Calculated properties

Si4O7N (P1, triclinic), pair in the middle configuration
functional: PET-OMat-S (machine-learned potential)
interaction energy of the pair (negative for attraction): -0.062 eV

SnZrS4 (Imma, orthorhombic), (110) slab, 7.6 Å thin film
functional: HSE06@PBE
ionization potential: 6.70 eV

Ga3InSe3S (P3m1, trigonal), neutral antisite S on the Se sublattice (site 1 of 3), supercell of 32 atoms
functional: PBE+D3(BJ)
mean outward shift of the defect site's first shell of neighbours: -0.035 Å
largest shift of a host atom: 0.035 Å

PdK2F6 (Fm-3m, cubic)
functional: PBEsol
density: 3.541 g/cm³
mean distance to the nearest neighbour: 2.144 Å
lattice constant a: 8.243 Å
mean distance from K to its 12 nearest neighbours: 2.918 Å